DFT results

monoclinic hafnia in #14, nearest-neighbor O_i–Nb_Hf pair, ground-state structure at each charge state q by HSE06 (remark: not checked against measurements) => algebraically smallest eigenvalue of P_ij, the elastic dipole tensor, in the -1 charge state with E_F at the valence-band edge (positive if the crystal expands) -7.6 eV, elastic dipole P_mid (intermediate eigenvalue, positive for outward expansion of the crystal), charge -1, E_F = VBM -3.1 eV, largest principal value of the elastic dipole tensor in charge state -1 with the Fermi level at the VBM (positive for lattice expansion) 3.5 eV
α-aluminum oxide in #167, nearest-neighbor Zn_Al–F_O pair, ground-state structure at each charge state q by r²SCAN (remark: not checked against measurements) => algebraically smallest eigenvalue of P_ij, the elastic dipole tensor, in the -2 charge state with E_F at the valence-band edge (positive if the crystal expands) 5.6 eV, elastic dipole P_mid (intermediate eigenvalue, positive for outward expansion of the crystal), charge -2, E_F = VBM 23.7 eV, largest principal value of the elastic dipole tensor in charge state -2 with the Fermi level at the VBM (positive for lattice expansion) 29.1 eV